Calculated properties

Formula, Space group, System, Functional, Remark, Result
CsKO2, C2/c, -, DFT-r2SCAN, -, average volume per atom 22.9 Å³/atom
PdPtLiZn, I4/mmm, -, DFT-PBEsol, -, compression modulus 137 GPa
BaSr3Zr4O12, P-42m, -, DFT-PBEsol, -, average volume per atom 13.9 Å³/atom
Zn2Ga3AlO8, R-3m, sheared by +1.8% between the [1-100] and [0001] axes, DFT-r2SCAN, -, elastic strain energy 0.952 meV/atom; shear component of the stress tensor 1.511 GPa
CoPt2Pd5, I4/mmm, spins alternating (110) planes, BEEF-vdW, -, computed band-gap energy 0.00 eV
NaHSe, P4/nmm, -, HSE06+D3, -, average volume per atom 21.7 Å³/atom
CaPb3Ge2O8, C2, uniaxially strained by -1% along [010], DFT-PBEsol, doubtful, hole eff. mass (directional harmonic avg.) 1.336 m₀
TiBi2Sb, Cmc21, -, DFT-PBEsol, -, density of states within about 0.2 eV of the Fermi energy 0.562 states/eV per atom; Voigt–Reuss–Hill shear modulus 39.28 GPa; Hill-averaged Young's modulus 99.83 GPa; Poisson's ratio (Hill) 0.271; isotropic aggregate VP 3.542 km s⁻¹; S-wave velocity of the polycrystalline material 1.986 km s⁻¹